Simulation summary

* V3CrMn2 (space group No. 123): r2SCAN absorptive part ε_2 of the interband dielectric function averaged from 800 to 2500 nm 34
* TbNb6Sn6 (space group No. 191): r2SCAN absorptive part ε_2 of the interband dielectric function averaged from 800 to 2500 nm 42
* BaPt2Ge2 (space group No. 12): r2SCAN absorptive part ε_2 of the interband dielectric function averaged from 800 to 2500 nm 14
* LiMn3Se2S4 (space group No. 164): r2SCAN+rVV10 absorptive part ε_2 of the interband dielectric function averaged from 800 to 2500 nm 14
* ScCo2RuB (space group No. 123): r2SCAN absorptive part ε_2 of the interband dielectric function averaged from 800 to 2500 nm 24
* LaZn2Al3 (space group P6/mmm): r2SCAN absorptive part ε_2 of the interband dielectric function averaged from 800 to 2500 nm 40
* Ru3S8 (space group No. 148): r2SCAN absorptive part ε_2 of the interband dielectric function averaged from 800 to 2500 nm 6.3
* Y4ScZn5 (space group P4/mmm): r2SCAN absorptive part ε_2 of the interband dielectric function averaged from 800 to 2500 nm 14
* CaPaNi2P2 (space group No. 164): r2SCAN absorptive part ε_2 of the interband dielectric function averaged from 800 to 2500 nm 17
* Ta2FeB2 (space group No. 71): r2SCAN absorptive part ε_2 of the interband dielectric function averaged from 800 to 2500 nm 35
* NiRhIr (space group No. 44): r2SCAN absorptive part ε_2 of the interband dielectric function averaged from 800 to 2500 nm 106
* La2Rh4AlGe3 (space group No. 115): r2SCAN absorptive part ε_2 of the interband dielectric function averaged from 800 to 2500 nm 38
* VW7 (space group No. 166): r2SCAN absorptive part ε_2 of the interband dielectric function averaged from 800 to 2500 nm 28
* MgAgAu2Zn (space group No. 11): r2SCAN absorptive part ε_2 of the interband dielectric function averaged from 800 to 2500 nm 50
* Mg2Ru12P7 (space group No. 174): r2SCAN absorptive part ε_2 of the interband dielectric function averaged from 800 to 2500 nm 33
* YAuSb2 (space group No. 129): r2SCAN absorptive part ε_2 of the interband dielectric function averaged from 800 to 2500 nm 22